Simulation summary

1. cubic CdS (F-43m, no. 216), -0.75% biaxial strain in the (111) plane: DFT-PBEsol energy relative to the unstrained cell 1.039 meV/atom, mean in-plane stress, positive in tension -0.760 GPa
2. tetragonal Ga2Al2PAs3 (P-4m2, no. 115), +1% biaxial strain in the (001) plane, other dimensions held: PET-OMAD-S (machine-learned potential) energy relative to the unstrained cell 2.116 meV/atom, mean in-plane stress, positive in tension 1.497 GPa